DFT results

rMS-RPBEl predicts that NbPdZn2 intermetallic in P4/mmm has a near-Fermi-level density of states (DOS, window half-width ≈ 0.2 eV) of 0.432 states/eV per atom and an average Fermi velocity of 5.477 10⁵ m/s.
r2SCAN meta-GGA predicts that the (11-20) surface of TiS in P63/mmc (8.0 Å film) has a near-Fermi-level density of states (DOS, window half-width ≈ 0.2 eV) of 0.767 states/eV per atom.
DFT (PBEsol) gives a (1 0 0) slab of Ag2Al intermetallic in C2/m (slab thickness = 4.9 Å) a near-Fermi-level density of states (DOS, window half-width ≈ 0.2 eV) of 0.439 states/eV per atom.
r2SCAN meta-GGA gives the (001) surface of Sc3GeS2 in Immm (11.2 Å film) a near-Fermi-level density of states (DOS, window half-width ≈ 0.2 eV) of 0.407 states/eV per atom.